At the rev-vdW-DF2 on r2SCAN+rVV10 geometries level, one Kr atom in densified amorphous SiO2 (at one cell's bottleneck, in a ring of 8 Si and 8 O atoms, centred 1.69 Å from the nearest atom of the undisturbed glass, closest contact Kr to O 2.60 Å) (remark: not checked against measurements; the glass is a bond-switching model) shows a barrier to permeation (highest point of the easiest path through the glass, relative to the free gas) of 2.97 eV and a barrier to diffusion (highest point of the easiest path through the glass, relative to the lowest site) of 2.90 eV.
According to HSE06 on r2SCAN geometries, a Zn atom (bonded to 4 O; 3.35 Å from the defect) at interstitial H (charge +1; as a hydroxyl; nearest metals Zn at 2.5 Å, Zn at 2.6 Å, In at 2.8 Å, Zn at 2.8 Å and Zn at 2.9 Å) in amorphous indium gallium zinc oxide with an atomic ratio of In:Ga:Zn = 1:1:2 (remark: such values missed their lab check; a learned potential made the glass) has a quadrupole coupling C_Q of ⁶⁷Zn of 26.4 MHz.
At the hybrid DFT (HSE06) level, the [11̄0] asymmetric tilt Σ3 (111̄)/(1̄1̄5) GB of Ge (diamond structure) (remark: from thin grains and few k-points, so it can be tenths of an eV off; may depend on the cell's size) shows a calculated band gap of 0.81 eV, a highest occupied level relative to the bulk valence band maximum of -0.17 eV and a lowest empty level relative to the bulk conduction band minimum of -0.07 eV.
According to harmonic transition-state theory on r2SCAN+rVV10//rev-vdW-DF2, the reaction Ru(cod)(CO)3* + O* → Ru(CO)3* + cyclo[CH(O)CH2CH2CHCHCH2CH2CH]* on Ru(0001) (cod: 1,5-cyclooctadiene) (remark: the same calculation in rev-vdW-DF2 missed its lab check on barriers; the barrier may be too low, as DFT didn't follow the whole path; a much lower path may exist; only an estimate, as no saddle converged) has a log10 of the backward rate constant in s⁻¹ (300 °C, per site at unit coverages) of -16.0.
At the DFT (r2SCAN) level, Cl on O's site in amorphous InGaZnO4 (at an O site originally bonded to Zn at 1.91 Å, In at 2.16 Å, In at 2.16 Å, In at 2.29 Å, Fermi level at the conduction band minimum, against ½Cl2 and ½O2) (remark: a learned potential made the glass; not checked against measurements; one site in one model; in a larger cell the conduction band may take its electrons) shows a formation energy (charge -1) of 4.69 eV.
According to HSE06 (partly with r2SCAN force constants) + T-matrix and Boltzmann transport, As on B's site in BN (F-43m) (charge +2, no free-carrier scattering, 1e20 defects/cm³) (remark: the same calculation in r2SCAN missed its lab check on dopants that give free carriers; the defect's scattering is probably a little low; from a small supercell, whose images affect the defect strongly) has a lattice thermal conductivity at 300 K (free paths limited by boundaries to 20 nm) of 57.4 W/(m K), a lattice thermal conductivity at 300 K (free paths limited by boundaries to 100 nm) of 138 W/(m K) and a lattice thermal conductivity at 300 K (free paths limited by boundaries to 1000 nm) of 234 W/(m K).
At the hybrid DFT (HSE06) level, a Ge dopant on a N site (Ge_N) in beta-silicon nitride (on the N site with 3 Si neighbours at a mean 1.73 Å, net spin 0 μB at charge +3 and 1 μB at charge +2, in a metastable form at charge +3) (remark: a lower electronic state was found; one charge is never the lowest (negative U); one vibration describes it poorly; such barriers missed their lab check, and real ones can be far lower) shows a classical capture barrier from the configuration-coordinate curves (hole capture at charge +2) of 0.42 eV and a Marcus capture barrier (hole capture at charge +2) of 0.27 eV.
At the rev-vdW-DF2 level, an adatom of Cu on free-standing monolayer 1T-SnS2 shows a most stable charge with Fermi level in mid gap of 1 e.
According to r2SCAN on HSE06 geometries, the Pt-F pair (Pt_Si–Fᵢ) in c-silicon (charge 0, spin 1/2, about Cs symmetry, nucleus: Si with 1 F at 1.85 Å, 1 Pt at 2.25 Å and 2 Si at 2.34 Å, 2.25 Å from the atom with the most spin) (remark: sensitive to the k-mesh; the isotropic part lacks core polarization) has an isotropic ²⁹Si hyperfine coupling a of 22.0 MHz and an axial ²⁹Si hyperfine coupling b (A∥ = a + 2b) of -1.40 MHz.
At the PBEsol on r2SCAN+rVV10 geometries level, a free-standing (100) slab of polar orthorhombic (Pca21) ZrO₂ with 6 cation layers (polar axis c, with 2 H2O taken up on each face per 26 Å² cell) (remark: the same calculation in r2SCAN+rVV10 missed its lab check) shows a surface energy (mean of both faces, relative to the crystal and free H2O at 0 K) of -0.2 J/m² and an energy change from the bare film (per H2O taken up, negative if favorable) of -1.324 eV.
At the transition-state theory on PBEsol with r2SCAN+rVV10's prefactor level, a Ni adatom on Ir(111) (remark: the same calculation in r2SCAN+rVV10 missed its lab check on barriers; functionals disagree on its spin) shows a rate per path of hopping in the easiest direction (25 °C) of 5e+08 s⁻¹, a rate per path of hopping in the easiest direction (100 °C) of 2.9e+09 s⁻¹, a rate per path of hopping in the easiest direction (250 °C) of 2.1e+10 s⁻¹ and a rate per path of hopping in the easiest direction (400 °C) of 6.3e+10 s⁻¹.
At the DFT (r2SCAN) level, Sr on Ba's site in rhombohedral BaTiO3 (R3m) (remark: this charge state isn't settled) shows a Bader charge of the Sr atom (defect charge +2) of 1.65 e.
According to r2SCAN-D4//ωB97X-D3(BJ), gaseous SrF2 (name: strontium difluoride) (remark: not checked against measurements) has a vertical ionization energy of 10.49 eV, an adiabatic ionization energy of 10.01 eV, a vertical electron affinity of 0.67 eV, an adiabatic electron affinity of 0.74 eV and an anion vertical detachment energy of 0.85 eV.
At the PBE0-D3(BJ)//ωB97X-D3(BJ) level, the gas-phase dissociative ionization e⁻ + SiCl2(NMe2)2 → SiCl(NMe2)2⁺ + Cl + 2 e⁻ (remark: not checked against measurements) shows a thermochemical threshold energy at 0 K of 10.68 eV.
At the transition-state theory on r2SCAN+rVV10 level, the reaction HfCl4 → HfCl3* + Cl* at a full inhibitor layer of 3-hexyne (bound by hexyne → C6H9* + ½ H2; 2.7 per nm²) on clean (111) facet of Cu (1.48 nm² cell, gas at 10 Pa) (remark: not checked against measurements; the inhibitors move aside, over an unknown barrier; the product can fall back, so it assumes a further step that takes 1 s; with estimated vibrations) shows a log10 of the net rate per site in s⁻¹, ignoring competing reactions (150 °C) of -5.0, a log10 of the net rate per site in s⁻¹, ignoring competing reactions (250 °C) of -6.4 and a log10 of the net rate per site in s⁻¹, ignoring competing reactions (350 °C) of -7.3.
According to DFT-PBEsol, interstitial F (Fᵢ) in wurtzite gallium nitride (P6₃mc) (charge -1) has a distance from F to Ga (the 3 nearest Ga) of 1.99 Å, a stretching force constant between F and Ga (the 3 nearest Ga) of 4.5 eV/Å², a distance from F to N (the 3 nearest N) of 2.29 Å, a stretching force constant between F and N (the 3 nearest N) of 6.8 eV/Å², a distance from F to N (the 4th to 6th nearest N) of 2.43 Å and a stretching force constant between F and N (the 4th to 6th nearest N) of 4.9 eV/Å².